DFT results

HSE06 hybrid DFT run on hexagonal Al2Cu4HfY (#187) finished: theoretical VBM–CBM gap = 0.0 eV
r2SCAN+D3(BJ)-ATM run on orthorhombic Ta2Se5 (#65) finished: theoretical VBM–CBM gap = 0.0 eV